Compound & Symmetry & Method & Valence-band separation E_v1 − E_v2 [eV] \\
\hline
La2TmInO6 & P21/c & r²SCAN & 0.00 \\
orthorhombic SrLaAuTe₃ & Pnma, no. 62 & r2SCAN+rVV10 & 0.00 \\